First-principles data

Within DFT-r2SCAN, an yttrium substitutional on zirconium neighboring a titanium substitutional on zirconium in monoclinic ZrO2 (space group P21/c) (net charge -1 e) is found to have a Bader charge of O (one atom 0.7 Å from the defect's centre) of -1.22 e, a Bader charge of O (one atom 2.3 Å from the defect's centre) of -1.27 e, a Bader charge of O (one atom 2.4 Å from the defect's centre) of -1.24 e, a Bader charge of O (one atom 2.5 Å from the defect's centre) of -1.37 e, a Bader charge of O (mean over 2 atoms 3.0 Å from the defect's centre) of -1.33 e and a Bader charge of O (one atom 3.1 Å from the defect's centre) of -1.31 e.

Within r2SCAN on r2SCAN+rVV10 geometries, an O atom (in C10H14IrO4; bonded to C and Ir, and to Hf of the surface) of the adsorbed product of the step O-H* + Ir(acac)3 → O-Ir(acac)2* + Hacac on hydroxyl-covered monoclinic HfO2(-111) with OH densities of 2.3 nm⁻² (terminal) and 2.3 nm⁻² (bridging) (0.76 nm⁻² coverage) (remark: the product may have lower forms) is found to have a Bader charge of O (ground state) of -1.18 e, a Bader charge of O (with the core hole, counting its charge) of -0.74 e and an adsorbate's gain of Bader electrons with the core hole (which overstates the charge transfer) of 0.18.